First-principles data

amorphous SiO2 with 4.1 OH per nm², etch step (*O)3SiF + HF(g) → (*O)2SiF2 + *OH (HF breaking the Si-O back bond), at a site where one Si atom starts bonded to F at 1.59, O at 1.60, O at 1.63, O at 1.63 Å, 1.45 nm² cell by transition-state theory on rev-vdW-DF2//r²SCAN+rVV10 (remark: r2SCAN+rVV10 missed its lab check on barriers; one patch of a glass that a learned potential made; one site of one small amorphous model; the reference surface relaxed to a lower form; the surface is metastable, as it has a lower form) -> log10 of the rate constant (s⁻¹) from the adsorbed state at 25 °C -6.2, log10 of the rate constant (s⁻¹) from the adsorbed state at 600 °C 6.1